Q: What does rev-vdW-DF2 give for the reaction HMe-amd* → Me-amd* + H* on Sc/Si-terminated ScSi(010) (axes c < a < b) (HMe-amd: N,N'-dimethylacetamidine, Me-amd: N,N'-dimethylacetamidinate) (remark: this method missed its lab check; the program warned about an electronic state)?
A: The forward activation barrier from the adsorbed reactant is 0.37 eV and the Ea,app (from the gas-phase reactant) is -1.30 eV.